Computed values

When W31Rh (Fm-3m) is calculated with DFT (r2SCAN), the ρ is 18.99 g/cm^3, the E<sub>compound</sub> − E<sub>competing</sub> phases is 43 meV/atom, the cohesive energy (E<sub>coh</sub>) is 7.86 eV atom⁻¹ and the electronic density of states at the Fermi level N(E<sub>F</sub>) is 0.53 per eV per atom.
We ran DFT (r2SCAN) on a (001) slab of BaLaMgRuO<sub>6</sub> (I-4, no. 82) (remark: may be polar) and found that its specific surface energy is 1.3 J m⁻².
We ran r²SCAN+rVV10 on kappa-phase Hf<sub>9</sub>Mo<sub>4</sub>Co and found that its ρ is 12.61 g/cm^3, its E<sub>compound</sub> − E<sub>competing</sub> phases is -17 meV/atom, its cohesive energy (E<sub>coh</sub>) is 6.52 eV atom⁻¹ and its electronic density of states at the Fermi level N(E<sub>F</sub>) is 0.86 per eV per atom.
When La<sub>6</sub>Sn<sub>3</sub>O<sub>2</sub> (Cmmm, no. 65) is calculated with r²SCAN+rVV10 (remark: the magnetic order is undecided), the total magnetic moment per atom is 0.3 Bohr magnetons per atom.